PtTl2 (space group Fm-3m, cubic) by r2SCAN meta-GGA → formation energy per atom -0.1 eV/atom
NpHS (space group P-6m2) by r2SCAN meta-GGA → maximum magnetic moment on an individual atom 3.20 μB, spontaneous magnetization 0.00 T, energetic preference for ferromagnetism over the lowest-lying alternative ordering -214 meV per magnetic atom
Na2LiAlF6 (space group Ibca) by r²SCAN+rVV10 → density 2.83 g/cm^3, decomposition energy (negative if stable) 65 meV atom⁻¹, atomization energy per atom 4.70 eV/atom
Ca2InS2Br3 (space group C2/m, monoclinic) by r2SCAN meta-GGA → volume 31 Å^3/atom